Computed values

zinc-blende indium phosphide, migration of the As<sub>P</sub>–v<sub>P</sub> pair, path: the lowest for long-range travel, charge -1
functional: DD-r2SCAN
remark: a rival form or path lies close; the same calculation in r2SCAN missed its lab check
lowest principal value of the elastic dipole difference, saddle point minus orientation-averaged ground state (positive = expansive): -5.2 eV
intermediate principal value of the saddle-point elastic dipole tensor relative to the orientation-averaged ground state (positive = expansive): 3.0 eV
highest principal value of the activation elastic dipole tensor (saddle point minus orientation-averaged ground state, positive for expansion): 11.6 eV

cubic magnesium oxide (MgO) (Fm-3m), migration of the Cd<sub>Mg</sub>–v<sub>Mg</sub> pair, path: the lowest for long-range travel, charge -2
functional: DFT-PBEsol
remark: not checked against measurements
lowest principal value of the elastic dipole difference, saddle point minus orientation-averaged ground state (positive = expansive): -1.1 eV
intermediate principal value of the saddle-point elastic dipole tensor relative to the orientation-averaged ground state (positive = expansive): 1.9 eV
highest principal value of the activation elastic dipole tensor (saddle point minus orientation-averaged ground state, positive for expansion): 14.9 eV